Computed values

Formula; Symmetry; Case; Functional; Remark; Result
TiRu3C; Pm-3m; -; r²SCAN; -; E_form -0.28 eV atom⁻¹
Fr2PdPtO4; Amm2, no. 38; -; BEEF-vdW; -; density of electronic states g(E) within roughly 0.4 eV on either side of the Fermi level 0.761 states/eV per atom
ordered Zr0.5Ti0.5NiGe2; P4mm, no. 99; at 10 GPa; r2SCAN-L; -; atomic volume 14.5 Å3/atom
CuAgGa2S2Se2; P1, no. 1; -; DFT-LDA; -; harmonic mean of the directional hole effective masses 0.191 mₑ
Al6C3Te2S; C2, no. 5; -; GGA-PBEsol; -; atomic volume 17.4 Å3/atom
Nb2TaTiSi2; Immm, no. 71; -; r2SCAN+SOC; -; calculated E_gap 0.00 eV
Li3Lu2ScPt3Sn3; Imm2, no. 44; on the lattice of Li3Lu2ScPt3Ge3; r²SCAN; without LO-TO splitting; highest Γ-point phonon frequency 411 cm⁻¹
L21 MnIr2Ga; -; -; MS-B86bl; -; calculated E_gap 0.00 eV